{"formula": "monoclinic hafnium(IV) oxide", "sg": "P21/c, no. 14", "case": "point defect Se_O, O site type: 3 × Hf at mean 2.08 Å, spin polarization 0 μB at q = +2 and 1 μB at q = +1", "xc": "HISS", "remark": "it has rearranged away from the named sites; one charge is never the lowest (negative U); such values missed their lab check", "E_rel (q = +2, from the q = +1 geometry) [eV]": 2.20, "S_HR in charge state +2, from the geometry of charge state +1": 56, "effective phonon energy at charge +2, +2/+1 configuration coordinate [meV]": 36, "E_rel (q = +1, from the q = +2 geometry) [eV]": 2.23, "S_HR in charge state +1, from the geometry of charge state +2": 90, "effective phonon energy at charge +1, +2/+1 configuration coordinate [meV]": 22}
{"formula": "substitutional nitrogen impurity (N_O) in amorphous InGaZnO4 prepared by melt quenching at 270 K/ps", "case": "n-type limit (E_F at the CBM), chemical potentials set by ½N2 and ½O2, original first shell of the O site: Ga at 1.89 Å, Zn at 2.04, 2.04 and 2.10 Å", "xc": "HSE06", "remark": "a learned potential made the glass; not checked against measurements, and a related check on crystals missed; one site in one model; may include the glass's own relaxation", "E_form, charge state +1 [eV]": 5.39, "E_form, charge state -1 [eV]": 4.05}